DFT results

* Ac1 Li2 Na1 P2 (P-3m1), -0.8% uniaxial strain along [0001]: HSE12 theoretical smallest direct gap 2.106 eV, median energy of the optical transitions 5.041 eV
* Se4 Te1 Zr1 (C2/m), +1.5% biaxial strain in the (100) plane: r2SCAN+D3(BJ) theoretical smallest direct gap 0.683 eV
* downeyite (selenious anhydride), -3.6% uniaxial strain along [100]: evGW0@r2SCAN theoretical smallest direct gap 5.779 eV, median energy of the optical transitions 9.276 eV
* Al2 Mg2 Se3 Te2 (P-3m1): HSE06+D3 theoretical smallest direct gap 3.014 eV
* Cl6 Ra1 Sn1 (R-3): HSE theoretical smallest direct gap 4.141 eV, hole mass (harmonic mean over directions) 2.419 m_e
* C6 Cl4 O2 (P2_1/c), +3% biaxial strain in the (001) plane: HSE06+D3 theoretical smallest direct gap 2.657 eV, energy relative to the unstrained cell 0.532 meV/atom, mean in-plane stress, positive in tension 0.285 GPa
* C4H3As3 (Pc): r2SCAN+D4 theoretical smallest direct gap 2.159 eV
* Ba1 Ge2 O6 Zn1 (R-3), on the lattice of SrZnGe2O6: GGA-PBEsol theoretical smallest direct gap 3.373 eV